DFT results

decomposition of adsorbed Ni(C$_2$H$_4$)Cl to adsorbed NiCl and adsorbed C$_2$H$_4$ on the Ni(111) surface was studied in harmonic transition-state theory on r2SCAN+rVV10//rev-vdW-DF2 (remark: the same calculation in rev-vdW-DF2 missed its lab check on barriers), where its log10 of the rate constant of the forward reaction in s⁻¹ at 200 °C equals 8.1, its log10 of the rate constant of the forward reaction in s⁻¹ at 300 °C equals 8.7, its log10 of the rate constant of the forward reaction in s⁻¹ at 400 °C equals 9.2 and its common logarithm of the rate constant of the back reaction in s⁻¹ per site, at 300 °C and unit coverages equals 11.6.
Within rev-vdW-DF2, the reaction BH3* → BH2* + H* on Pt(111) (remark: the saddle is mainly another motion than the bond's breaking; further bonds break past the saddle) is found to have a stretched B-H bond length in the TS geometry (bond breaking) of 1.38 angstrom, a ν‡ (magnitude of the imaginary frequency, fixed slab) of 423 cm-1, a Bader charge on the adsorbate in the transition state (net) of 0.18 e and a ΔE$_{ZPE}$‡ for the forward reaction of -0.02 eV.
An O atom (bonded to 2 In and 2 Zn; 2.81 Å from the defect) at an O vacancy (charge +2; the missing O was bonded to 3 Zn; nearest metals Zn at 2.1 Å, Zn at 2.2 Å, Zn at 2.8 Å, Zn at 2.8 Å and Zn at 3.2 Å) in a-In-Zn-O (cation ratio In:Zn = 1:2) was studied in LAK on r2SCAN geometries (remark: such values missed their lab check; a learned potential made the glass), where its ¹⁷O C_Q equals 4.60 MHz.
Vacancy-mediated migration of Ga in Mo$_3$Al (space group Pm$\bar{3}$n, #223) (initial configuration Ga on Mo site plus V(Mo), ground-state pair has Ga shifted to the Al site) was studied in r²SCAN (remark: not checked against measurements; the host rearranges differently round the pair and the lone vacancy), where its solute–vacancy binding energy (positive = attractive) equals 1.13 eV.
Within PBEsol on HSE06 geometries, a Zn dopant on an Al site adjacent to a Mg dopant on an Al site in alpha-aluminum oxide (space group R$\bar{3}$c, #167) (charge +1, spin 3/2, about C1 symmetry, nucleus: Mg with 6 O at 1.93 to 2.33 Å, part of the defect, 2.33 Å from the atom with the most spin) (remark: the isotropic part lacks core polarization) is found to have an isotropic HFCC of magnesium-25 of 0.68 MHz and an anisotropic ²⁵Mg hyperfine coupling constant b (A∥ = a + 2b) of -0.20 MHz.
An O atom (bonded to 2 Hf at 2.01 to 2.18 Å and 1 Ta at 2.03 Å; 2.2 Å from the defect's centre; 2.1 Å into the amorphous HfO2 from the electrode's outer plane) at interstitial H (1.8 Å into the amorphous HfO2 from the electrode's outer plane) in a stack of amorphous HfO2 between TaN(001) electrodes with 4.8 more O per nm² was studied in r2SCAN ΔSCF (remark: atoms' shifts narrowly missed their lab check; one small model of the interface; the stack has a lower, rebuilt form; the shift's zero is unsure by a few tenths of an eV), where its ΔE$_B$(O 1s) relative to the mean E$_B$ 3 to 5.5 Å from the metal in amorphous HfO$_2$ without the defect equals -0.74 eV.
An O atom (of a hydroxyl; neighbours Ga at 1.84 Å (which has 4 O), Ga at 1.92 Å (5 O); H at 0.993 Å; 0.99 Å from the defect) at interstitial H (charge +1; as a hydroxyl; nearest metals Ga at 2.3 Å, Ga at 2.4 Å, Ga at 2.6 Å, Ga at 3.3 Å and Ga at 3.3 Å) in a-Ga-Zn-O (cation ratio Ga:Zn = 2:1) was studied in r2SCAN with half a core hole (remark: such values missed their lab check; a learned potential made the glass), where its shift in the O K-edge absorption threshold with respect to the same atom without the defect equals 1.28 eV and its ΔE$_{centroid}$ (O K-edge XAS, relative to the same atom without the defect) equals 1.24 eV.
Within r²SCAN, Ga in solid solution in ruthenium monosilicide (space group Pm$\bar{3}$m, #221) (chemical potentials bounded by the elemental phases or spontaneous vacancy formation, competing compounds not considered) (remark: not checked against measurements; this route is in doubt) is found to have an equilibrium activation energy for diffusion by the interstitial mechanism, relative to its most stable site (Ru-rich limit) of 8.26 eV and an equilibrium activation energy for diffusion by the interstitial mechanism, relative to its most stable site (Si-rich limit) of 7.99 eV.
Tc on Ti's site in rutile TiO2 (space group P42/mnm) (net spin 2 μB at charge +1 and 3 μB at charge 0) was studied in r²SCAN (remark: depends on the cell's size; such barriers missed their lab check, and real ones can be far lower), where its classical electron-capture energy barrier from the crossing of the configuration-coordinate curves, initial charge +1 equals 0.09 eV and its Marcus activation energy for electron capture by the defect in charge state +1 equals 0.10 eV.
the gas-phase dissociative ionization e⁻ + Y(OH)(OEt)2 → Y(OEt)2 + OH⁺ + 2 e⁻ was studied in PBE0-D3(BJ)//ωB97X-D3(BJ) (remark: not checked against measurements), where its thermodynamic threshold energy at 0 K equals 17.99 eV.
Al(C$_2$H$_5$)$_2$I adsorbed on Al$_3$Sc(111) exposing both Al and Sc atoms was studied in detailed balance with unit sticking on rev-vdW-DF2 (remark: this method missed its lab check on binding energies; an adsorbate has partly split; some starts fell apart, so it may be short-lived), where its log10 of the desorption rate constant in s⁻¹ at 300 °C equals 0.5.
an O vacancy near the SiO$_2$/strained-Si$_{0.75}$Ge$_{0.25}$(001) interface, strain set by Si (z = 4.2 Å into a-SiO$_2$ (z = 0 at interface 1), bonding neighbors: 2 Si) was studied in HSE (remark: one site in one model), where its net spin magnetic moment in charge state 0 equals 0.00 μ_B and its minimum Si–Si distance across the vacancy (q = 0) equals 2.42 angstrom.
I hopping between interstitial positions in aluminum (space group Fm$\bar{3}$m, #225) (ground state I on an Al site with the Al atom pushed out, 1 bar each of HI and H$_2$, dilute limit, no compound formation) was studied in r2SCAN+rVV10 + harmonic transition-state theory on rescaled r2SCAN geometries and vibrations (remark: not checked against measurements; the small cell strains the interstitial, raising its energy; the small cell strains the saddle, raising its energy; one saddle of the network is mostly a move of host atoms, with an assumed prefactor; a lower path may have been missed; reaching this path from the most stable site may cost more), where its log₁₀ of the permeability Φ (atoms m⁻¹ s⁻¹) at 100 °C equals -82.7, its log₁₀ of the permeability Φ (atoms m⁻¹ s⁻¹) at 400 °C equals -38.3 and its log₁₀ of the permeability Φ (atoms m⁻¹ s⁻¹) at 800 °C equals -17.6.
Within rev-vdW-DF2, the band of the O-H stretch of weakly hydrogen-bonded OH bonded to Al and Si (one mode per cell) at the reacting site after the step O-SiMe3* + AlMe2(OiPr) → O-AlMe(OiPr)* + SiMe4 (earlier: SiMe3(NMe2) binds at O-H and loses NMe2 as HNMe2) on α-cristobalite SiO$_2$(101) slab bearing 4.9 single silanols (≡Si-OH) per square nanometer of surface (A$_{cell}$ = 1.6 nm²) (remark: such values missed their lab check in r2SCAN+rVV10; the product may have lower forms) is found to have a harmonic vibrational frequency of 3440 cm-1.
the homogeneous gas reaction in which TiF$_4$ and SnCl$_4$ swap ligands to yield TiClF$_3$ and SnCl$_3$F was studied in ωB97X-D3(BJ), where its singlet TS entropy with respect to the isolated reactants (step 1 of 2, 298 K, 1 bar) equals -155.8 J/(mol K) and its ΔZPE‡ relative to separated reactants (singlet path, step 1 of 2) equals 2.9 kJ/mol.
Within r²SCAN, an O atom (bonded to 1 Ga and 2 Zn at 1.82 to 2.03 Å) in amorphous 1:3:6 indium-gallium-zinc oxide (defect-free quenched configuration #8) (remark: such values missed their lab check; a learned potential made the glass) is found to have a ¹⁷O C_Q of -4.53 MHz and an EFG tensor asymmetry of 0.74.
Within HSE06-D3(BJ) on r2SCAN+rVV10 geometries, a parallel MgCl$_2$/SnS$_2$ bilayer (MgCl$_2$ on top) in AbC CaB stacking (stacking written from the bottom layer up, anion sites capitalized, lattice mismatch fully accommodated by strain) (remark: not checked against measurements) is found to have a potential step (top vacuum minus bottom vacuum) of 31.8 mV.
An O atom (bonded to 2 Ga and 1 Zn; 2.02 Å from the defect) at interstitial H (charge -1; as a hydroxyl; nearest metals Ga at 2.4 Å, Ga at 2.5 Å, Ga at 2.5 Å, Ga at 2.7 Å and Ga at 2.9 Å) in a-Ga-Zn-O (cation ratio Ga:Zn = 5:1) was studied in HSE06 on r2SCAN geometries (remark: such values missed their lab check; a learned potential made the glass; metals trap two of the electrons; includes a lasting rearrangement of the glass), where its ¹⁷O C_Q equals 5.94 MHz.
Within harmonic transition-state theory on rev-vdW-DF2, the reaction AlH2(hfac)* → AlH2* + hfac* on Al/Cu-terminated η2-CuAl(001) (axes b < c < a) (hfac: hexafluoroacetylacetonate) (remark: this method missed its lab check on barriers; only an estimate, as no saddle converged) is found to have a log10 of the rate constant of the forward reaction in s⁻¹ at 200 °C of 0.1, a log10 of the rate constant of the forward reaction in s⁻¹ at 300 °C of 2.5, a log10 of the rate constant of the forward reaction in s⁻¹ at 400 °C of 4.1, a common logarithm of the rate constant of the back reaction in s⁻¹ per site, at 300 °C and unit coverages of 8.8 and a log10 of the fraction of gas-phase collisions with the surface that lead to reaction at 300 °C of 0.0.
A Zn atom (bonded to 4 O; 3.42 Å from the defect) at interstitial H (charge -1; as H on metal; nearest metals In at 1.9 Å, In at 2.2 Å, Ga at 2.8 Å, Zn at 2.9 Å and In at 2.9 Å) in amorphous 3:1:1 indium-gallium-zinc oxide was studied in LAK on r2SCAN geometries (remark: such values missed their lab check; a learned potential made the glass; usually not the lowest form at this charge), where its nuclear quadrupole coupling constant C_Q of ⁶⁷Zn equals -17.7 MHz.
The reaction Si-H* + Cu(dmap)2 → Si-Cu(dmap)* + Hdmap (ligand exchange on a hydrogen-ended surface; dmap = 1-dimethylamino-2-propoxo) on H-terminated Si(100)-(2×1) with one H per dimer atom (lateral cell area of 1.18 nm²) was studied in r2SCAN+rVV10 (remark: crowded by its periodic images; the saddle may be that of another motion), where its zero-point correction to E$_a$ from the adsorbed state equals 0.05 eV and its ZPE contribution to the saddle-point energy relative to the separated reactants equals 0.05 eV.
SiH$_2$I$_2$* dissociation into SiHI$_2$* and H* on the Si-terminated (112) surface of tetragonal WSi$_2$ with 5.6 preadsorbed I atoms per nm² (lateral cell area: 1.24 nm²) was studied in harmonic transition-state theory on r2SCAN+rVV10//rev-vdW-DF2 (remark: the same calculation in rev-vdW-DF2 missed its lab check on clean surfaces' barriers; the surface itself rearranges; the layer has a lower arrangement that the search missed; the barrier may be too high, as the path starts above the reactants' lowest state; the layer rearranges into a higher form than its reference, and a lower one may exist; may include a further rebuilding of the surface; a lower path, on which other bonds change too, may exist), where its log10 of the rate constant of the forward reaction in s⁻¹ at 200 °C equals -13.3, its log10 of the rate constant of the forward reaction in s⁻¹ at 300 °C equals -8.8 and its log10 of the rate constant of the forward reaction in s⁻¹ at 400 °C equals -5.6.
the gas-phase reaction SiFI₃ + HI → SiI₄ + HF was studied in ωB97X-D3(BJ), where its length of the reacting Si–F bond in the first reactant equals 1.59 angstrom, its Mayer bond order of the reacting Si-F bond in the first reactant equals 1.19, its q(Si) (Hirshfeld, reactant 1) equals 0.27 e, its internuclear distance of the reacting H–I bond in the second reactant equals 1.61 angstrom and its Mayer bond order (MBO) of the reactive H–I bond in the second reactant equals 0.99.
An O atom (of a hydroxyl; neighbours Ga at 1.88 Å (which has 5 O), Zn at 2.10 Å (5 O); H at 0.971 Å; 0.97 Å from the defect) at an O vacancy holding two H (charge +2; as one H on metal and a hydroxyl; the missing O was bonded to 1 Ga and 3 Zn; nearest metals Zn at 1.8 Å, Zn at 1.9 Å, Ga at 2.2 Å, Zn at 2.9 Å and Ga at 3.3 Å) in amorphous In-Ga-Zn oxide (In:Ga:Zn = 1:3:2) was studied in r²SCAN (remark: not checked against measurements; a learned potential made the glass; without the cell's charged background, about 0.2 eV higher per unit of positive charge; with the core hole its sign may differ), where its initial-state chemical shift of the O 1s binding energy from its mean in the defect-free film equals 0.10 eV and its ΔE$_B$(O 1s, initial state) with respect to the same site in the defect-free cell equals 0.70 eV.
Within B3LYP-D4/C-PCM, the second transition state in the aqueous cleavage of the Hf-O bond of Hf(OH)F2-OHf(OH)3 (a cluster model of HfO2) by F⁻ (3 further explicit waters, etchant at 1 mol/L, a path on which the metal first binds the new group; at this point: Hf-O breaks) is found to have a Hf–O_LG distance (LG: leaving group) of 3.331 angstrom and an imaginary frequency magnitude of 66 cm-1.
The etch step CH2F2(g) → CH2F (on 1 O and 1 Zn) + F (on 1 Zn), with the surface's Zn-O formed, and Zn-O parted (CH2F2 breaking its C-F bond) on wurtzite-phase ZnO (10$\bar{1}$0) surface without adsorbates (1.34 nm² slab model) was studied in HSE06-D3(BJ)//r2SCAN+rVV10 (remark: not checked against measurements), where its adsorption energy of the pre-reaction complex (negative if exothermic) equals -0.56 eV and its product energy relative to the separated reactants equals -1.48 eV.
Within RPBE on r2SCAN geometries, an Al dopant on a Ta site in tantalum mononitride (space group P$\bar{6}$2m, #189) (most stable of the symmetry-inequivalent sites) (remark: not checked against measurements; may not be converged with the cell's size) is found to have a heat of solution of aluminum (references: bulk Al and bulk Ta) of 1.30 eV.
Within r²SCAN, an O atom (bonded to 2 Ga and 1 Zn; 2.71 Å from the defect) at an O vacancy holding one H (charge +1; as H on metal; the missing O was bonded to 3 Ga and 1 Zn; nearest metals Ga at 1.8 Å, Ga at 2.0 Å, Ga at 2.4 Å, Zn at 2.6 Å and Ga at 3.6 Å) in amorphous 1:4:1 indium-gallium-zinc oxide (remark: such values missed their lab check; a learned potential made the glass) is found to have a ¹⁷O C_Q of 4.95 MHz and an EFG tensor asymmetry of 0.84.
Within DFT-LDA, polar orthorhombic HfO$_2$ (space group 29) with a cation-site Sn fraction of 6.25% ((001) layer under equibiaxial strain of 0%, one Hf$_{30}$Sn$_2$O$_{64}$ special quasi-random cell, domain-wall-free polarization reversal through the tetragonal phase) (remark: not checked against measurements) is found to have an energy barrier for polarization reversal of 81.2 meV per formula unit, a total energy change on polarization reversal with the dopant configuration frozen of 0.6 meV per formula unit and a P$_s$ along c (ΔP/2) of 55.6 μC/cm².
Interstitial H adjacent to substitutional Be in diamond (carbon) (charge 0, spin 1/2, about Cs symmetry, nucleus: C with 4 C at 1.53 to 1.55 Å, 2.42 Å from the atom with the most spin, mean of 2 alike) was studied in r2SCAN on HSE06 geometries (remark: probably depends on the cell's size), where its Voronoi spin population of the atom equals 0.030 electrons.
Within r²SCAN, anatase TiO2 (I41/amd) with W on 6.25% of the Ti sites (1.8×10²¹ cm⁻³) (periodic array of neutral dopants, at the undoped r2SCAN lattice, no spin-orbit coupling) (remark: not checked against measurements) is found to have a ΔE on doping (lowest sublevel of the split CB edge, majority spin) of -0.283 eV, a spectral weight of the lowest level arising from conduction-band-edge splitting in the majority-spin channel of 61 %, a shift of the second-lowest majority-spin component of the split CBM relative to the undoped CBM of 0.170 eV and a SW of the second-lowest conduction-band-edge sublevel, majority spin of 36 %.
Within HISS, an O vacancy in amorphous In-Ga-Zn oxide (In:Ga:Zn = 4:1:1) (Fermi level at the conduction band minimum, against ½O2) (remark: a learned potential made the glass; not checked against measurements) is found to have a σ(E$_f$) at the most stable site across samples, q = +2 of 0.43 eV.